Within HSE06, Ti₂Ru₃Ni₂Al₃ [#12] is found to have a density of states within about 0.2 eV of the Fermi energy of 0.405 states/eV per atom.
Mg₄IrRh₃(10-10) [#166] (t_film = 3.8 Å) was studied in PBEsol, where its density of states within about 0.2 eV of the Fermi energy equals 0.965 states/eV per atom.
Pd₃Au₄Cu [#12] was studied in r²SCAN+SOC, where its density of states within about 0.2 eV of the Fermi energy equals 0.370 states/eV per atom.
In₄Bi(010) [#12] (t_film = 9.4 Å) was studied in r2SCAN, where its density of states within about 0.2 eV of the Fermi energy equals 0.488 states/eV per atom.
WCo₅Al₄(110) [#123] (t_film = 7.8 Å) was studied in PBEsol, where its density of states within about 0.2 eV of the Fermi energy equals 0.774 states/eV per atom.
Within PBEsol, Mg4AgGa5 [P4/mmm] (remark: doubtful) is found to have a density of states within about 0.2 eV of the Fermi energy of 0.320 states/eV per atom.
Nb₃SiN(110) [#63] (t_film = 6.3 Å) was studied in r2SCAN, where its density of states within about 0.2 eV of the Fermi energy equals 0.588 states/eV per atom.
YNiCu [Pmma] was studied in HSE06, where its density of states within about 0.2 eV of the Fermi energy equals 0.443 states/eV per atom.
Sc₅CuZn₄ [#123] was studied in r²SCAN+D3(BJ)-ATM, where its density of states within about 0.2 eV of the Fermi energy equals 0.726 states/eV per atom.
Ti₄MoIr₅(101) [#123] (t_film = 8.5 Å) was studied in LDA, where its density of states within about 0.2 eV of the Fermi energy equals 0.958 states/eV per atom.
A film, in (0001) orientation, of Fe₂Co₂Ge (approximately 12 Å thick, indexed in the ordered unit cell, with Mn on the outermost Fe sites) was studied in r2SCAN, where its density of states within about 0.2 eV of the Fermi energy equals 0.642 states/eV per atom, its spin polarization around the Fermi energy equals -25.78 % and its largest local magnetic moment (spin contribution) equals 3.955 μ_B.
TaAu [#123] was studied in r²SCAN+D3(BJ), where its density of states within about 0.2 eV of the Fermi energy equals 0.602 states/eV per atom and its average Fermi velocity equals 6.789 10⁵ m/s.